Simulation summary

* amorphous phase of In-Ga-Zn-O with 2:1:2 cation stoichiometry, O atom (bonded to 2 In and 1 Ga; to 2 In, 1 Ga and 1 Zn without the defect; 2.97 Å from the defect) at an O vacancy (charge +2; the missing O was bonded to 2 Ga and 1 Zn; nearest metals Zn at 2.1 Å, Ga at 2.3 Å, Ga at 2.8 Å, Zn at 3.1 Å and In at 3.1 Å): HSE06 on r²SCAN geometries (remark: such values missed their lab check; a learned potential made the glass) ¹⁷O quadrupolar coupling constant C_Q -4.08 MHz
* amorphous phase of In-Ga-Zn-O with 5:1:6 cation stoichiometry, O atom (bonded to 1 In, 1 Ga and 1 Zn; to 2 In, 1 Ga and 1 Zn without the defect; 2.18 Å from the defect) at interstitial H (charge -1; as a hydroxyl; nearest metals Zn at 2.4 Å, In at 2.6 Å, In at 2.8 Å, In at 2.9 Å and In at 3.1 Å): r2SCAN (remark: such values missed their lab check; a learned potential made the glass; metals trap two of the electrons, and in HSE06 such forms are almost never as stable as charge +1; includes a lasting rearrangement of the glass) ¹⁷O quadrupolar coupling constant C_Q -2.01 MHz, quadrupolar asymmetry 0.37
* H-terminated Si0.25Ge0.75(001)-(2×1) apart from the reaction site, pseudomorphically strained to Si (−3.0%), reaction SiHCl3(g) → SiHCl2* + Cl* (dissociative adsorption) at the two atoms of one dimer (bare Si and bare Si), 2.36 nm² cell: HSE06-D3(BJ)//r²SCAN+rVV10 (remark: r2SCAN+rVV10 missed its lab check on barriers; a barrierless path may exist; one random arrangement of the alloy) activation energy from the adsorbed state 0.22 eV, apparent activation energy (TS relative to the separated reactants) -0.38 eV, energy barrier of the reverse step 2.27 eV, energetic span of the reaction path (largest rise from any state to a later one) 0.22 eV
* Os (space group P63/mmc), unsupported nanowire of diameter 0.44 nm with its axis along [2-1-10], made, 3 atoms per repeat, 300 K, current along the wire: r2SCAN (remark: not checked against measurements; magnetic here, unlike the bulk, perhaps spuriously; another spin state competes) G_ball (ΔE_F = -0.2 eV) 2.04 G₀, G_ball (ΔE_F = -0.1 eV) 1.91 G₀, G_ball (ΔE_F = +0.1 eV) 2.27 G₀, G_ball (ΔE_F = +0.2 eV) 2.85 G₀
* gas-phase reaction SiF3(NEtMe) → SiHF3 + MeN=CHMe: ωB97M(2)//PBE0-D3(BJ) (remark: not checked against measurements) enthalpy of activation at 298 K (one step) 298.5 kJ/mol
* the gas-phase dissociative electron attachment e⁻ + ZnMe(dmp) → ZnMe⁻ + dmp, dmp: 3-dimethylaminopropyl: PBE0-D3(BJ)//ωB97X-D3(BJ) (remark: not checked against measurements) thermochemical threshold E_th(0 K) 2.43 eV
* a-InGaZnO4 at a low density of 5.24 g/cm³, Ga atom (bonded to 4 O; 3.17 Å from the defect) at an O vacancy holding one H (charge +1; as H on metal; the missing O was bonded to 2 In and 1 Zn; nearest metals In at 2.0 Å, In at 2.1 Å, Zn at 2.2 Å, Zn at 3.1 Å and Ga at 3.2 Å): r2SCAN (remark: not checked against measurements; a learned potential made the glass; without the cell's charged background, about 0.2 eV higher per unit of positive charge; with the core hole its sign may differ) Ga 1s binding energy shift in the initial-state approximation, relative to the Ga mean in the pristine film 0.06 eV, Ga 1s binding energy shift in the initial-state approximation, relative to the same atom without the defect 0.15 eV
* palladium silicide (Pd2Si) (space group P-62m), F hopping between interstitial positions, in the fastest direction, along [001], under 1 bar of F2, as if the solution stayed dilute and no compound formed: r²SCAN + harmonic transition-state theory (remark: not checked against measurements; beyond the dilute limit, so only a formal value) log₁₀[Φ/(atoms m⁻¹ s⁻¹)] at 100 °C 17.1, log₁₀[Φ/(atoms m⁻¹ s⁻¹)] at 400 °C 17.6, log₁₀[Φ/(atoms m⁻¹ s⁻¹)] at 800 °C 17.9
* Ir(EtCp)(cod) adsorbed on Ir(111) precovered with 0.6 (EtCp) per nm², 1.61 nm² cell, cod: 1,5-cyclooctadiene: rev-vdW-DF2 (remark: this method missed its lab check on clean surfaces) ΔE_ads (negative for stable adsorption) -1.25 eV
* amorphous HfO2 surface with an OH density of 6.7 nm⁻², reaction O-H* + MoCl5 → O-MoCl4* + HCl at a full inhibitor layer of acetylacetone (enol) (bound by Hacac + OH* → C5H7O2* + H2O; 3.3 per nm²), less one molecule per cell,, 1.19 nm² cell, gas at 10 Pa: transition-state theory on HSE06-D3(BJ)//r²SCAN+rVV10 (remark: not checked against measurements; its electronic state is in doubt; one patch of a glass that a learned potential made; with estimated vibrations) activation energy for reaction out of the adsorbed state from the Arrhenius equation at 400 °C 0.11 eV, log10[k(400 °C)/s⁻¹] for the adsorbed precursor state reacting 11.3
* gas-phase EI fragmentation MoCl2(CO)2 + e⁻ → [MoCl(CO)2]⁺ + Cl + 2e⁻: ωB97M-V//ωB97X-D3(BJ) (remark: not checked against measurements; a ground state's spin is unsure) thermochemical threshold E_th(0 K) 11.78 eV
* lithium fluoride (LiF) (space group Fm-3m), (100)-oriented surface, 16.0 Å slab, relaxed in the 1×1 cell, cut between atomic planes 1.99 Å apart, with Li and F outermost on both sides, for the Li atom 0.06 Å below the outermost atom: r2SCAN out-of-plane displacement Δz from the bulk site (positive outward) -0.04 Å, magnitude of the lateral shift from the unrelaxed bulk position 0.00 Å, q_Bader 0.92 e, shortest lithium-fluorine distance 1.957 Å